Simulation summary

formula	symmetry	method	formation energy [eV per atom]
Ta(TeO3)2Cl	R-3m	r²SCAN+rVV10	-1.78